r²SCAN run on NaMnSe2 [I-4m2] finished: lowest optical phonon frequency at Γ (imaginary shown as negative) = 62.47 cm^-1
GW (G0W0 from HSE06) run on NaLa2NbO6 [R3, rhombohedral] finished: calculated band gap Eg = 5.92 eV
HSE run on Y3LuB4 [Cm, monoclinic], (001)-plane biaxial strain: +1.6% finished: lowest optical phonon frequency at Γ (imaginary shown as negative) = 110.5 cm^-1
HSE run on ordered BaZr0.5Ti0.5N2 [P4mm, tetragonal] (remark: without LO-TO splitting) finished: highest phonon wavenumber at q = 0 (without LO–TO splitting) = 808 cm^-1
GGA-PBEsol run on AgZr2Sn [I4/mmm, tetragonal] finished: cell volume per atom = 20.2 Å^3/atom
AM05 run on Ga2Te5 [I4/m, tetragonal] finished: cell volume per atom = 31.3 Å^3/atom
MACE-MPA-0+D3(BJ) (machine-learned potential) run on orthorhombic Bi2SiO5 [Cmc21, orthorhombic] finished: cell volume per atom = 14.1 Å^3/atom
GGA-PBEsol run on AgTeO [P1, triclinic], (001)-plane biaxial strain: -2% (remark: doubtful) finished: static dielectric constant = 20.0
HSE run on V4Cr [R-3m], at 12 GPa finished: near-Fermi-level density of states (DOS, window half-width ≈ 0.2 eV) = 0.848 states/eV per atom
r²SCAN run on TaW2B6 [R-3m], -0.5% uniaxial strain along [11-20] finished: cell volume per atom = 8.9 Å^3/atom
r²SCAN+rVV10 run on SrAlPd2Ga [I-4m2, tetragonal] finished: cell volume per atom = 20.0 Å^3/atom
TPSS run on TiTaW2 [F-43m, cubic] finished: near-Fermi-level density of states (DOS, window half-width ≈ 0.2 eV) = 1.110 states/eV per atom, mean magnitude of the group velocity on the Fermi surface = 5.277 10⁵ m/s
GGA-PBEsol run on Mn2CoGa [P4mm] (remark: doubtful) finished: incompressibility = 186 GPa
HSE run on TiB [I41/amd, tetragonal] finished: calculated band gap Eg = 0.00 eV; vs measured: TiB (Pnma): band gap = 0 eV (a metal, no gap)
r²SCAN+D3(BJ) run on SrHN [I4mm, tetragonal] finished: cell volume per atom = 14.1 Å^3/atom
r²SCAN+rVV10 run on FeGeO3 [Pmma, orthorhombic] (remark: doubtful: two programs disagree under rVV10) finished: calculated density = 5.089 g/cc, a-axis length = 7.587 Å, unit-cell edge length c = 4.997 Å
GGA-PBEsol run on AlCo3Pt2 [P2/m, monoclinic], at the lattice parameters of FeCo3Pt2 finished: near-Fermi-level density of states (DOS, window half-width ≈ 0.2 eV) = 1.260 states/eV per atom, spin polarization near EF = -47.98 %, highest spin moment of any atom = 1.263 Bohr magnetons
r²SCAN run on Na2LiTaS4 [P-42m] finished: a-axis length = 6.880 Å, unit-cell edge length c = 6.099 Å, calculated density = 2.083 g/cc, mean nearest-neighbour distance = 2.446 Å
PET-OMat-S (machine-learned potential) run on TiCr3Al2 [P4/mmm, tetragonal] finished: lowest optical phonon frequency at Γ (imaginary shown as negative) = 147.9 cm^-1
r²SCAN run on YLaAl2Si2 [P-3m1, trigonal], at the lattice parameters of CaLaAl2Si2 (remark: doubtful) finished: in-plane Drude plasma frequency = 3.208 eV
GGA-PBEsol run on Si5C [P-6m2], -2% uniaxial strain along [1-100] (remark: without LO-TO splitting) finished: highest phonon wavenumber at q = 0 (without LO–TO splitting) = 717 cm^-1
GGA-PBEsol run on CaHgBr2 [R-3m, rhombohedral] finished: C13 = 3.36 GPa, C33 = 8.51 GPa, C44 = 2.12 GPa, VRH Poisson's ratio = 0.262, polycrystalline P-wave velocity = 1.711 km/s, S-wave velocity of the polycrystalline material = 0.972 km/s
HSE run on Ga4AlN4As [I-4m2, tetragonal], pressurized to 10 GPa finished: cell volume per atom = 12.3 Å^3/atom
HSE run on HfZrMoZn [P4mm, tetragonal] finished: calculated band gap Eg = 0.00 eV